Computed values

cubic K4Br3Cl (Im-3m) by MACE-MPA-0 (machine-learned potential) (remark: without LO-TO splitting) → highest zone-center phonon frequency 118 cm-1
Fe2AsSb (Amm2) by PET-OMat-S (machine-learned potential) (remark: without LO-TO splitting) → highest zone-center phonon frequency 271 cm-1
trigonal MnFe2 (P-3m1), (0001) in-plane biaxial strain of -1.5% by DFT-LDA (remark: without LO-TO splitting) → highest zone-center phonon frequency 302 cm-1
tetragonal Zn2STe (P-4m2) by PBE+D3 (remark: without LO-TO splitting) → highest zone-center phonon frequency 264 cm-1